Calculated properties

When the O-site F dopant in low-density a-InGaZnO₄ (4.75 g/cc) (where the host O had one 1.82 Å bond to Ga and two bonds to In of 2.15 and 2.16 Å) is calculated with HSE06 (remark: a learned potential made the glass; not checked against measurements; one site in one model), the energy change on filling the oxygen vacancy from ½F₂ (charge 0 before and +1 after, Fermi level at the conduction band edge, negative if favourable) is -4.14 eV and the energy change on filling the oxygen vacancy from ½F₂ (charge +2 before and +1 after, Fermi level at the conduction band edge, negative if favourable) is -4.68 eV.
When tricarbonyl(trimethylenemethane)ruthenium adsorbed on a full inhibitor layer of acetic acid (bound by AcOH + OH* → C2H3O2* + H2O; 5.7 per nm²) on model of the native oxide film on cobalt, wurtzite CoO(0001) with bridging OH at a surface density of 5.7 nm⁻² (surface cell area 1.40 nm²) is calculated with rev-vdW-DF2//r²SCAN+rVV10 (remark: not checked against measurements; this method nearly closes the oxide's gap), the E_ads of the molecule (negative = bound) is -0.36 eV.
When gaseous BHBr2⁺ (doublet, cation of: dibromoborane) is calculated with ωB97X-D3(BJ), the harmonic frequency ω_1 (of 6 modes, lowest first) is 183 cm-1, the harmonic frequency ω_2 (of 6 modes, lowest first) is 613 cm-1, the harmonic frequency ω_3 (of 6 modes, lowest first) is 702 cm-1, the harmonic frequency ω_4 (of 6 modes, lowest first) is 716 cm-1, the harmonic frequency ω_5 (of 6 modes, lowest first) is 894 cm-1 and the harmonic frequency ω_6 (of 6 modes, lowest first) is 2822 cm-1.
When an O dangling bond (backed by one Si) with added CH3 near the interface of SiO2 on Si(001) (depth in a-SiO₂ = 4.0 Å, relative to interface 1) is calculated with r²SCAN (remark: one site in one model; shallow levels aren't counted; a lower structure may be missing), the equilibrium charge state for any Fermi level position in the Si gap is 0.00 e.
When rock salt AlN with Sc on 4.17% of the cation sites (stress-free, one quasi-random Al46Sc2N48 cell) is calculated with r²SCAN+rVV10 (remark: this method missed its lab check), the energy relative to the wurtzite phase is 278.0 meV per formula unit.
When Pca2₁ ZrO₂ with Y on 12.5% and Nb on 12.5% of the cation sites (stress-free, single Zr₂₄Y₄Nb₄O₆₄ special quasirandom structure, collective polarization reversal through the nonpolar tetragonal intermediate) is calculated with r²SCAN (remark: not checked against measurements), the polarization reversal barrier is 21.2 meV per formula unit, the end-point energy difference of the switching path (final minus initial) at fixed dopant arrangement is -2.3 meV per formula unit and the P_sp (half the switching charge along c) is 49.4 μC cm⁻².
We ran r²SCAN on the In-Pt pair (In on Cu's site and Pt on Cu's site) in Cu (Fm-3m) (108-site supercell, 3.56 Å apart, on lattice sites 3.57 Å apart, sharing 4 host neighbours) (remark: this method missed its lab check on indium's pairs in Cu and Ag) and found that its binding energy of the complex (positive if association is favoured) is 0.033 eV.
We ran rev-vdW-DF2 on the dissociation of adsorbed MoO₂ into adsorbed MoO and O on Mo/N-terminated β-Mo₂N(001) (remark: this method puts whole depositions too far uphill) and found that its ΔE_rxn (species adsorbed separately) is 1.50 eV.
When polar orthorhombic (Pca21) HfO2 with Ba on 9.38% of the cation sites and compensating vacancies on 4.69% of the O sites (stress-free, one quasi-random Hf29Ba3O61 cell, uniform polarization reversal with oxygen crossing the cation planes, through Pbcm) is calculated with PBEsol (remark: not checked against measurements; a more distorted form of the stress-free polar phase is lower; includes an atom's hop to another site), the polarization reversal barrier is 102.2 meV per formula unit, the end-point energy difference of the switching path (final minus initial) at fixed dopant arrangement is -59.2 meV per formula unit and the P_sp (half the switching charge along c) is 65.3 μC cm⁻².
We ran rev-vdW-DF2 on the NH₃* + F* → NH₂* + HF* step on the (321) surface of Mo (remark: this method missed its lab check) and found that its barrier height from the separately adsorbed reactants is 1.16 eV.
We ran r²SCAN on an In atom (bonded to 5 O; 3.10 Å from the defect) at interstitial H (charge -1; as a hydroxyl; nearest metals In at 2.6 Å, Zn at 2.6 Å, In at 2.7 Å, Zn at 2.7 Å and In at 2.8 Å) in amorphous In-Ga-Zn-O (In:Ga:Zn = 5:1:6) (remark: not checked against measurements; a learned potential made the glass; the structure isn't a minimum in HSE06; it may ionize in a larger cell; metals trap two of the electrons, and in HSE06 such forms are almost never as stable as charge +1; without the cell's charged background, about 0.2 eV higher per unit of positive charge; with the core hole its sign may differ) and found that its initial-state chemical shift of the In 1s binding energy from its mean in the defect-free film is -0.05 eV and its initial-state chemical shift of the In 1s XPS binding energy from the same atom's defect-free value is 0.13 eV.
When a F_O center in ordered PbZr₀.₅Ti₀.₅O₃ (R3m) (Wyckoff site 9b, coordinated by 1 Ti and 1 Zr at an average distance of 2.05 Å, under the growth conditions most favorable for the defect, Δμ_F = -3.87 eV and Δμ_O = -2.49 eV relative to the elements) is calculated with r²SCAN with HSE06 band edges + a polaron self-interaction correction (remark: not converged with the cell's size; not checked against measurements), the defect formation energy ΔH_D,q (q = 0, E_F = E_V) is 1.29 eV.
We ran ωB97X-D3(BJ) on the oxidative addition RhH(CO)₃(g) + HI(g) → RhH₂I(CO)₃(g) and found that its transition-state entropy at 298 K and 1 bar (relative to the separated reactants, singlet path) is -137.3 J/(mol K) and its zero-point contribution to the transition-state enthalpy (relative to the separated reactants, singlet path) is 3.7 kJ/mol.
When Ni_Al at the asymmetric Σ75 (3 4̄ 0)/(2 1̄1 10) GB (θ = 52.2°) in CsCl-structured NiAl (3.25 antisites per square nanometer, most stable of the structures examined) is calculated with RPBE (remark: not checked against measurements; may depend on the cell's size), the mean segregation energy E_seg per antisite atom referenced to a substitutional site in bulk NiAl (negative = favorable) is -0.61 eV.
We ran scalar-relativistic MP2 on a single gas-phase pair of neutral Tc and Ba atoms (state: lowest found, energy reference: free atoms) (remark: not checked against measurements; less sure, as one determinant describes the pair poorly) and found that its interatomic potential at 0.6 Å is 1877.9 eV, its interatomic potential at 2 Å is -0.031 eV and its interatomic potential at 2.2 Å is -0.558 eV.
When the etch step (*O)SiF3 + CH3F(g) → *OCH3 + SiF4(g) (CH3F breaking the last Si-O back bond; once the site has reacted with 1 HF) on amorphous SiO₂ slab carrying 4.1 F atoms per nm² of surface (initial d(Si-F) = 1.56, 1.57, 1.57 Å and d(Si-O) = 1.61 Å at the reacting Si, 1.61 Å bond broken, cell area 1.45 nm²) is calculated with r²SCAN+rVV10 (remark: one patch of a glass that a learned potential made; one site of one small amorphous model; the surface is metastable, as it has a lower form; charges from the smooth valence density), the Bader charge on the reacting O in the TS is -1.53 e, the Bader charge on the reacting Si in the TS is 3.30 e, the Bader charge on the reacting C in the TS is 0.06 e and the Bader charge on the reacting F in the TS is -0.78 e.